Q: What does PBEsol give for W2Au [C2/m]?
A: The average DOS within approximately ±0.2 eV of the Fermi level is 0.691 states/eV per atom, the polycrystalline shear modulus in the Voigt-Reuss-Hill approximation is 80.46 GPa, the Hill Young's modulus EH is 218.4 GPa, the ν_VRH is 0.357, the longitudinal sound speed in the polycrystalline material is 4.328 km s⁻¹ and the polycrystalline transverse sound velocity is 2.038 km s⁻¹.

Q: What does HSE06 give for Zn2GaAl [C2/m] (biaxial ε∥ = +1.2%, (001) plane)?
A: The calculated band gap is 0.00 eV.

Task: estimate the rVV10 result for C6H10BrNPbS2 [P-1].
Answer: polycrystalline shear modulus in the Voigt-Reuss-Hill approximation 6.61 GPa, Hill Young's modulus EH 17.17 GPa and ν_VRH 0.298

Q: What does EAM (force field) give for TiAgAl [P63/mmc]?
A: The mean atomic volume is 18.0 Å³/atom.

Task: estimate the LDA result for MnCdZn2 [I4/mmm].
Answer: mean atomic volume 14.4 Å³/atom

Q: What does HSEsol give for PbCrF6 [I4/m]?
A: The highest spin moment of any atom is 1.751 μ_B.

Q: What does PBEsol give for Ti4CoCu3 [Pmm2]?
A: The calculated band gap is 0.00 eV.

Task: estimate the r2SCAN result for Ti10Si6C [P-31m].
Answer: ΔHf -0.88 eV/atom

Task: estimate the HSE06 result for CaCoSb2 [P4/nmm] (4 GPa).
Answer: magnetization M 0.45 μB/atom

Q: What does PET-MAD-S 1.6 (machine-learned potential) give for BaNaBiTe3 [P21/m]?
A: The polycrystalline shear modulus in the Voigt-Reuss-Hill approximation is 11.82 GPa, the Hill Young's modulus EH is 30.24 GPa, the ν_VRH is 0.279, the longitudinal sound speed in the polycrystalline material is 2.563 km s⁻¹, the polycrystalline transverse sound velocity is 1.419 km s⁻¹ and the θD from elastic constants is 143.3 K.

Q: What does r2SCAN give for PtSiS [Pca21]?
A: The CBM effective mass is 0.27 m₀.

Task: estimate the PET-OMat-S (machine-learned potential) result for Zr4RuAu [P4/mmm] (remark: without LO-TO splitting).
Answer: highest Γ-point phonon frequency 218 cm-1

Q: What does HSE06 give for K2SnAs2 [Ibam] (-0.8% axial strain in the [010] direction)?
A: The distance from K to its farthest first-shell neighbor is 4.151 Å and the average transverse strain is 0.253 %.

Q: What does PBE+U give for CoWO3F2 [Cmcm]?
A: The highest spin moment of any atom is 2.780 μ_B.

Q: What does TM give for HfZrPt2Pd4 [P4/mmm] (remark: doubtful: it includes the strain energy of another functional's geometry)?
A: The ΔHf is -0.91 eV/atom.

Q: What does MACE-MPA-0 (machine-learned potential) give for Nb2ZrS4Te2 [P-3m1] (remark: doubtful: it includes the strain energy of another functional's geometry)?
A: The ΔHf is -0.97 eV/atom.